tetragonal RbTl2I3 (space group I4/mmm); r²SCAN+rVV10; ΔE_hull: 20 meV per atom; cohesion energy: 2.68 eV per atom; theoretical density: 5.49 g cm⁻³; DFT+SOC formation energy: -0.971 eV per atom